First-principles data

r2SCAN+SOC run on orthorhombic PbHfS3 in Pnma, No. 62 finished: r2SCAN gap with the coupling = 1.64 eV
r2SCAN+SOC run on Sr8Ga16S31 in P1 finished: r2SCAN gap with the coupling = 2.28 eV